With r2SCAN+rVV10, we obtain for 6H-cadmium iodide [P3̄m1] a cadmium 4d occupation number per atom of 10, a VBM-referenced center of mass of the occupied Cd 4d partial DOS of -7.71 eV, an iodine 5p occupation number per atom of 5.5 and a VBM-referenced center of mass of the occupied I 5p partial DOS of -1.47 eV.